Simulation summary

Ti2Ni2GeSi in R3m by WC -> volume 14.4 Å³ per atom
cubic perovskite barium zirconium trisulfide by LDA (remark: without LO-TO splitting) -> highest zone-center phonon 354 cm⁻¹
CaV2O6 in C2/m, +0.5% uniaxial strain along [001] by vdW-DF2 -> energy relative to the unstrained cell -0.036 meV/atom, uniaxial stress, positive in tension 0.303 GPa
ordered Ga0.75Al0.25N in Amm2, -1.5% strain applied along the [001] axis by HSE06+BSE -> refractive index at 589 nm with excitons 2.384
SrAu2As2 in I4/mmm by BLYP -> volume 24.8 Å³ per atom
KLi2As in Pmmn by TM -> formation energy -0.61 eV per atom
MgSc2B6 in P6/mmm by PET-MAD-S 1.6 (machine-learned potential) -> bulk modulus 151 GPa
Al5GaTe6 in Cm by rVV10 -> bulk modulus 24 GPa
Sr3AlO in Pm-3m by TM -> volume 27.3 Å³ per atom
LaCuAuGe2 in I-4m2 by PET-OMat-S (machine-learned potential) -> volume 19.9 Å³ per atom
LaInAl3 in I4mm by PET-MAD-S 1.6 (machine-learned potential) -> elastic constant C44 21.59 GPa, Poisson's ratio (Hill average) 0.328, longitudinal speed of sound in a polycrystal 4.753 km/s, transverse speed of sound in a polycrystal 2.407 km/s, elastic Debye temperature 285.4 K
RbZnP in P-6m2, lattice parameters set to KZnP values by DSH -> calculated band gap 1.92 eV
Cs2AuAs in Cmcm by HSE (remark: without LO-TO splitting) -> highest zone-center phonon 199 cm⁻¹
LiOH in Ama2 by AFQMC -> cohesive energy 3.938 eV/atom; vs experiment: LiOH (P4/nmm): cohesive energy = 1111.1 kJ/mol (298.15 K, atomisation enthalpy at 298 K)
ordered Zn0.5Cd0.5Sb2 in Pc by LDA -> volume 31.9 Å³ per atom
BaAl2Se4 in I4/m by MACE-MPA-0 (machine-learned potential) (remark: without LO-TO splitting) -> highest zone-center phonon 403 cm⁻¹
Ag2Cu2TiTe4 in I-42m, -0.75% (001) biaxial strain by PET-MAD-S 1.6 (machine-learned potential) (remark: without LO-TO splitting) -> highest zone-center phonon 268 cm⁻¹
CsAgC2 in C2/m by HSE -> calculated band gap 3.41 eV
Fe2P-type Pd2Ge, -3% biaxial strain parallel to (0001), zero out-of-plane strain by MS-B86bl -> density of states within about 0.2 eV of the Fermi level 0.196 states/eV per atom, energy relative to the unstrained cell 39.01 meV/atom, mean in-plane stress, positive in tension -15.03 GPa
ZrGaInAl in Pmmm by LDA -> volume 18.1 Å³ per atom
NaMgBN2 in I-4m2 by GGA-PBEsol -> elastic Debye temperature 398.1 K
ScAuO2 in R-3m by PET-OMat-S (machine-learned potential) -> lowest optical phonon at the zone centre (negative if imaginary) 100.8 cm⁻¹, mean lattice thermal conductivity at 300 K 14.00 W/(m K), lattice thermal conductivity across the c axis at 300 K 10.92 W/(m K), lattice thermal conductivity along the c axis at 300 K 20.16 W/(m K), mean lattice thermal conductivity at 300 K with a single isotope of each element 14.00 W/(m K)
Ag5Cu in P4/mmm by r2SCAN+SOC -> formation energy 0.05 eV per atom
KRbNaInF6 in F-43m by LDA+SOC -> bulk modulus 53 GPa